- gaseous Cu(hfac)(OH2), hfac: hexafluoroacetylacetonato: PBE0-D3(BJ) shortest Cu–O bond distance between the central atom and a ligand 1.855 Å, longest Cu-O bond length, centre to ligand 2.152 Å, intrinsic atomic orbital charge on the central Cu 0.69 e, QTAIM charge on the central Cu 0.71 e
- gaseous Cu(hfac)(vtms)⁺, doublet, cation of: (hexafluoroacetylacetonato)(vinyltrimethylsilane)copper: ωB97X-D3(BJ) length of the shortest bond between central Cu and ligand O 1.864 Å, maximum centre-to-ligand Cu–O distance 1.882 Å, length of the shortest bond between central Cu and ligand C 2.181 Å, maximum centre-to-ligand Cu–C distance 2.325 Å, O–Cu–O valence angle 95 degrees, smallest O-Cu-vtms angle 94 degrees
- gaseous Cu(acac)(NMe3), acac: acetylacetonato: PBE0-D3(BJ) shortest Cu–O bond distance between the central atom and a ligand 1.859 Å, longest Cu-O bond length, centre to ligand 2.149 Å, interatomic distance between the central copper atom and the nitrogen atom of the ligand 1.953 Å, intrinsic atomic orbital charge on the central Cu 0.64 e, QTAIM charge on the central Cu 0.64 e
- gaseous Cu(hfac)2(py), hfac: hexafluoroacetylacetonato, py: pyridine: PBE0-D3(BJ) shortest Cu–O bond distance between the central atom and a ligand 1.937 Å, longest Cu-O bond length, centre to ligand 2.178 Å, interatomic distance between the central copper atom and the nitrogen atom of the ligand 2.011 Å, intrinsic atomic orbital charge on the central Cu 1.31 e, QTAIM charge on the central Cu 1.28 e
- gaseous Cu(OH)(dmap)⁺, triplet, cation of: (1-dimethylamino-2-propoxo)(hydroxo)copper: ωB97X-D3(BJ) (remark: a ground state's spin is unsure; the ion is at best metastable) length of the shortest bond between central Cu and ligand O 1.744 Å, maximum centre-to-ligand Cu–O distance 1.953 Å, d(Cu–N) 1.998 Å, smallest nitrogen–copper–oxygen angle 86 degrees, ∠(N–Cu–O)_max 124 degrees, O–Cu–O valence angle 149 degrees